{"compound": "Mg3Ta5Au4", "space_group": "P4/mmm", "method": "DFT-PBEsol", "rigidity modulus [GPa]": 43, "Young's modulus [GPa]": 117}
{"compound": "Mg2CdAs2", "space_group": "No. 142", "method": "DFT-r2SCAN", "rigidity modulus [GPa]": 25, "Young's modulus [GPa]": 66}